Simulation summary

compound	case	functional	remark	thermochemical onset at 0 K [eV]
gas-phase ion-pair dissociation e⁻ + GeCl3(OH) → GeCl2(OH)⁺ + Cl⁻ + e⁻	-	CCSD(T)//ωB97X-D3(BJ)	not checked against measurements	8.60
the gas-phase dissociative electron attachment e⁻ + LuF2 → LuF + F⁻	-	PBE0-D3(BJ)//ωB97X-D3(BJ)	not checked against measurements	2.58
gas-phase dissociative ionization e⁻ + dmap → CH2NMe2 + MeCHO⁺ + 2 e⁻	parent molecule: 1-dimethylamino-2-propoxyl radical	r2SCAN-D4//ωB97X-D3(BJ)	not checked against measurements	10.04
gas-phase ion-pair formation e⁻ + ZnCl(hmds) → Zn(hmds)⁺ + Cl⁻ + e⁻	hmds: bis(trimethylsilyl)amido	r2SCAN-D4//ωB97X-D3(BJ)	not checked against measurements	8.32
gas-phase electron-impact dissociative ionization e + SiClBr2I → SiClBrI⁺ + Br + 2e	-	ωB97M-V//ωB97X-D3(BJ)	not checked against measurements	11.21
gas-phase electron-impact dissociative ionization e + InI2 → InI⁺ + I + 2e	-	PBE0-D3(BJ)//ωB97X-D3(BJ)	not checked against measurements	9.82
gas-phase dissociative electron attachment e⁻ + AlCl2(NEtMe) → AlCl(NEtMe)⁻ + Cl	-	B2GP-PLYP-D3(BJ)//ωB97X-D3(BJ)	not checked against measurements	3.39
gas-phase ion-pair dissociation e⁻ + OsF4 → OsF3⁺ + F⁻ + e⁻	-	PBE0-D3(BJ)//ωB97X-D3(BJ)	not checked against measurements; a ground state's spin is unsure	10.74
dissociative ionization of gaseous BBrI2 into BBrI + I⁺ + 2 e⁻ by electron impact	-	ωB97M-V//ωB97X-D3(BJ)	not checked against measurements	13.68
dissociative ionization of gaseous WCl5(OH) into WCl4(OH) + Cl⁺ + 2 e⁻ by electron impact	-	B2GP-PLYP-D3(BJ)//ωB97X-D3(BJ)	not checked against measurements	15.18
the gas-phase dissociative ionization e⁻ + Hf(SH)2 → Hf(SH)⁺ + SH + 2 e⁻	-	CCSD(T)//ωB97X-D3(BJ)	not checked against measurements	10.86
the gas-phase dissociative electron attachment e⁻ + InCl2(OH) → InCl(OH) + Cl⁻	-	B2GP-PLYP-D3(BJ)//ωB97X-D3(BJ)	not checked against measurements	0.14
dissociative ionization of gaseous C2F3Cl into CF2CCl + F⁺ + 2 e⁻ by electron impact	parent molecule: chlorotrifluoroethylene	CCSD(T)//ωB97X-D3(BJ)	-	22.36
gas-phase ion-pair dissociation e⁻ + InCl2(PH3) → InCl(PH3)⁺ + Cl⁻ + e⁻	-	r2SCAN-D4//ωB97X-D3(BJ)	not checked against measurements	6.88
dissociative ionization of gaseous SiCl3(NiPr2) into SiCl2(NiPr2) + Cl⁺ + 2 e⁻ by electron impact	-	PBE0-D3(BJ)//ωB97X-D3(BJ)	not checked against measurements	17.62
electron ionization of gaseous SnF(OH)2 with neutral loss of SnF(OH) to leave OH⁺ and 2 free electrons	-	B2GP-PLYP-D3(BJ)//ωB97X-D3(BJ)	not checked against measurements	14.52
electron ionization of gaseous Al(OH)2 with neutral loss of Al(OH) to leave OH⁺ and 2 free electrons	-	ωB97M-V//ωB97X-D3(BJ)	not checked against measurements	16.14
gas-phase dissociative electron attachment e⁻ + ZnPh2 → ZnPh⁻ + Ph	-	PBE0-D3(BJ)//ωB97X-D3(BJ)	not checked against measurements	2.32
gas-phase dissociative electron attachment e⁻ + HfMeCl → HfMe + Cl⁻	-	PBE0-D3(BJ)//ωB97X-D3(BJ)	not checked against measurements	1.68
the gas-phase dissociative ionization e⁻ + NtBu → tBu + N⁺ + 2 e⁻	parent molecule: tert-butylnitrene	ωB97M-V//ωB97X-D3(BJ)	not checked against measurements	17.64
gas-phase dissociative ionization e⁻ + ReO(OMe) → ReO⁺ + OCH3 + 2 e⁻	-	B2GP-PLYP-D3(BJ)//ωB97X-D3(BJ)	not checked against measurements; a ground state's spin is unsure	13.54
gas-phase dissociative ionization e⁻ + InMe(NH2) → InMe⁺ + NH2 + 2 e⁻	-	CCSD(T)//ωB97X-D3(BJ)	not checked against measurements	9.01
gas-phase ion-pair dissociation e⁻ + HfI4 → HfI3⁺ + I⁻ + e⁻	-	ωB97M-V//ωB97X-D3(BJ)	not checked against measurements	8.04
SnCl3⁺ + SiCl3 + 2e⁻ channel in electron ionization of gas-phase Sn(SiCl3)Cl3	-	B2GP-PLYP-D3(BJ)//ωB97X-D3(BJ)	not checked against measurements	11.34